| compound | symmetry | system | theory | result |
|---|---|---|---|---|
| tetragonal YSc2InN4 | I-4m2 | Ge_{In} defect, -0.75% (001) epitaxial strain, dopant fraction 1/5 | SevenNet-0 (machine-learned potential) | substitutional energy 0.27 eV |
| monoclinic GeBiSbTe4 | P2_1/m | - | GLLB-SC | electron effective mass 0.14 m0 |
| trigonal Al2AsSb(11-20) | P3m1 | 10.4 Å thick | HSE06@PBE | E_vac − E_VBM 5.31 eV |
| Ta2F | Fmmm | - | DFT (r2SCAN) | N(E) within ~0.4 eV of E_F 0.612 states/eV per atom |
| monoclinic Si3Sn2Ge | Cm | - | DFT (PBE) | mixing energy relative to SiGe and SiSn in the Cm structure 3.131 meV/atom |
| theta-Al2Cu(101) | - | 3.7 Å thick | DFT (PBEsol) | surface energy per unit area 1.35 J m⁻² |
| Ti2NbN3 | I4/mmm | (110) surface, 8.6 Å film | DFT (PBEsol) | surface energy per unit area 1.42 J m⁻² |
| trigonal SnGe3Sb4 | P-3m1 | - | PET-OMAD-S (machine-learned potential) | formation energy from the elements 0.12 eV per atom |